Computed values

TiCoSn (space group #216) was studied in DFT-PBE, where its spin moment per Ti atom equals 0.26 Bohr magnetons and its spin moment per Co atom equals 0.35 Bohr magnetons.